DFT results

Task: estimate the r2SCAN+rVV10 result for La2FeAlO6 (1 0 0) in I4/m, No. 87 (d_slab = 10.8 Å) (remark: not the ground state).
Answer: total magnetic moment per atom 0.50 μ_B/atom

Task: estimate the r2SCAN result for a (010) film of Fe2C (about 10 Å thick, with Ni for the outermost Fe).
Answer: total magnetic moment per atom 1.17 μ_B/atom

Task: estimate the r2SCAN result for InNiO3 (11-20) in R3c, No. 161 (d_slab = 5.2 Å).
Answer: total magnetic moment per atom 0.20 μ_B/atom

Task: estimate the r2SCAN result for Ti3Co2Cu (10-10) in P-3m1, No. 164 (d_slab = 7.2 Å) (remark: doubtful).
Answer: total magnetic moment per atom 0.11 μ_B/atom

Task: estimate the GAM result for Co2PtPd in P4/nmm, No. 129.
Answer: total magnetic moment per atom 1.16 μ_B/atom

Q: What does r2SCAN give for Mn4GaGe in Cmcm, No. 63?
A: The total magnetic moment per atom is 2.38 μ_B/atom.

Task: estimate the rev-vdW-DF2 result for VSn2TaSe8 in P2/m, No. 10.
Answer: total magnetic moment per atom 0.03 μ_B/atom

Task: estimate the HSE06 result for Rb2MnI6 in Fm-3m, No. 225.
Answer: total magnetic moment per atom 0.33 μ_B/atom